otherwise H-covered 2×1 surface of 3C-SiC(001), reaction SiCl2(g) + CH3* → CH2(SiHCl2)* (insertion in a surface bond) at a surface Si atom, H* on an Si next to the site, 1.52 nm² cell; r²SCAN+rVV10; length of the new Si-C bond in the product 1.84 Å; length of the new Si-H bond in the product 1.48 Å
zinc-blende InP in F-43m, Mg on In's site next to O on P's site, charge 0; r2SCAN (remark: such values missed their lab check, which had only other elements; one k-point can split like atoms by about 0.3 eV); initial-state In 3d binding-energy shift from the perfect crystal (one atom 2.8 Å from the defect's centre) 0.72 eV; initial-state In 3d binding-energy shift from the perfect crystal (mean over 2 atoms 2.9 Å from the defect's centre) 0.72 eV; initial-state P 2p binding-energy shift from the perfect crystal (mean over 3 atoms 3.2 Å from the defect's centre) -0.42 eV; initial-state P 2p binding-energy shift from the perfect crystal (mean over 5 atoms 4.2 Å from the defect's centre) 0.08 eV; initial-state In 3d binding-energy shift from the perfect crystal (mean over 2 atoms 4.4 Å from the defect's centre) -0.14 eV; initial-state P 2p binding-energy shift from the perfect crystal (mean over 3 atoms 5.0 Å from the defect's centre) 0.13 eV
amorphous phase of InGaZnO<sub>4</sub> (3 K/ps quench), Zn atom (bonded to 5 O; 3.18 Å from the defect) at an O vacancy (charge +2; the missing O was bonded to 2 In and 1 Ga; nearest metals Ga at 2.3 Å, In at 2.5 Å, Zn at 2.6 Å, In at 2.9 Å and Zn at 3.2 Å); r2SCAN (remark: not checked against measurements; a learned potential made the glass; includes a lasting rearrangement of the glass; without the cell's charged background, about 0.2 eV higher per unit of positive charge; with the core hole its sign may differ); initial-state Zn 1s binding-energy shift (relative to its element's mean in the defect-free film) 0.33 eV; initial-state Zn 1s binding-energy shift (relative to the same atom without the defect) -0.04 eV
h-BN, B vacancy defect, at the measured lattice, charge 0, spin 1/2, about C2v symmetry, nucleus: B with 3 N at 1.41 to 1.46 Å, 2.96 Å from the atom with the most spin, mean of 2 alike; HSE06 (remark: may be spin-contaminated; in a test radical the isotropic part was over 25% off the all-electron value); isotropic ¹¹B hyperfine coupling a 8.06 MHz; axial ¹¹B hyperfine coupling b (A∥ = a + 2b) -6.30 MHz